{"formula": "(10-10)-oriented Hf2Mn3Ge surface", "sg": "P6_3/mmc, No. 194", "case": "4.3 Å film", "xc": "PBEsol+SOC", "remark": "doubtful", "surface energy per unit area [J/m^2]": 2.99}